Cr_i at the Frank partial (vacancy type) in Si [Fd-3m, cubic] (Burgers vector 1/3⟨111⟩, line along ⟨110⟩, fault plane (111), core structure: 5/7 ring, with every atom fourfold, one defect per 15.4 Å of line) was studied in r2SCAN (remark: this method missed its lab check), where its binding energy to the dislocation (positive = attractive) at a Fermi level 0.15 eV above the VBM equals 0.52 eV and its binding energy to the dislocation (positive = attractive) at a Fermi level 0.54 eV above the VBM equals 0.73 eV. Within PBEsol, a single Sb adatom at an A step (with a square microfacet) of Ir(111) is found to have a total-energy difference, adatom at the base of the step minus adatom on the terrace of -1.098 eV.